First-principles data

With r2SCANh, we obtain for Mn replacing Sc in rhombohedral rubidium scandium silver fluoride (Rb<sub>2</sub>ScAgF<sub>6</sub>) [#148] (site fraction 1/4) a calculated ε(lowest unoccupied) − ε(highest occupied) of 1.916 eV, a total magnetic moment per cell of 4 Bohr magnetons and a largest local magnetic moment (spin contribution) of 3.486 Bohr magnetons.